First-principles data

1. threefold F beside Y in HfO2, 5 nm on 1 nm of SiO2 with a dipole of +0.2 V: PBEsol equivalent oxide thickness t_eq 2.13 nm